When Sc-substituted wurtzite AlN (16.7% cation-site substitution) (unstressed, one Al40Sc8N48 SQS, uniform polarity inversion across the flat-layer hexagonal state) is calculated with DFT (LDA), the half the switched polarization along c is 123.8 μC/cm².

When hexagonal wurtzite AlN (uniform switching path through layered-hexagonal, (0001) film, ε_biax = +3%) is calculated with DFT-PBEsol, the half the switched polarization along c is 119.1 μC/cm².